First-principles data

According to HSE06+D3(BJ), BiTaSe4 in C2/m, #12 (at the lattice parameters of BiTaS4) has a near-Fermi-level density of states (DOS, window half-width ≈ 0.2 eV) of 0.122 states/eV per atom.
At the TASK level, SnSb3 in R-3m, #166 (ε_[11-20] = +1%, uniaxial) shows a near-Fermi-level density of states (DOS, window half-width ≈ 0.2 eV) of 0.252 states/eV per atom.
According to r2SCAN, PdNiSn2 in P4mm, #99 has a near-Fermi-level density of states (DOS, window half-width ≈ 0.2 eV) of 0.351 states/eV per atom and an average band velocity magnitude at E_F of 6.560 10⁵ m/s.
According to rVV10, Rh3AgCu2Al2 in Pmmm, #47 has a near-Fermi-level density of states (DOS, window half-width ≈ 0.2 eV) of 0.367 states/eV per atom.
At the r2SCAN level, NiCu2 in Cmmm, #65 (at the lattice parameters of NiAu2) shows a near-Fermi-level density of states (DOS, window half-width ≈ 0.2 eV) of 1.073 states/eV per atom.
At the r2SCAN level, Ba2ScN4 in I4/mmm, #139 shows a near-Fermi-level density of states (DOS, window half-width ≈ 0.2 eV) of 1.018 states/eV per atom.
At the PBEsol level, HfTa4 in Fmmm, #69 (at the lattice parameters of TiTa4) shows a near-Fermi-level density of states (DOS, window half-width ≈ 0.2 eV) of 1.386 states/eV per atom.
According to LAK, YPd6Sb in P4/mmm (+2.4% uniaxial strain along [001]) has a near-Fermi-level density of states (DOS, window half-width ≈ 0.2 eV) of 0.460 states/eV per atom.
At the AM05 level, Co2AlSi2 in P-3m1, #164 (biaxially strained by -3% in the (0001) plane) shows a near-Fermi-level density of states (DOS, window half-width ≈ 0.2 eV) of 0.259 states/eV per atom.
According to rSCAN, ScV2 in P6/mmm, #191 (biaxially strained by +2% in the (0001) plane) has a near-Fermi-level density of states (DOS, window half-width ≈ 0.2 eV) of 0.809 states/eV per atom, an average band velocity magnitude at E_F of 3.204 10⁵ m/s and a ⟨σ_∥⟩ (tension positive) of 5.020 GPa.
At the HSE06 level, WCo2 in C2/m, #12 (P = 6 GPa) shows a near-Fermi-level density of states (DOS, window half-width ≈ 0.2 eV) of 0.579 states/eV per atom.
According to mBEEF, FeCo3Pd in P21/m has a near-Fermi-level density of states (DOS, window half-width ≈ 0.2 eV) of 0.680 states/eV per atom, a spin polarization around the Fermi energy of -53.50 % and a maximum local spin moment of 3.051 Bohr magnetons.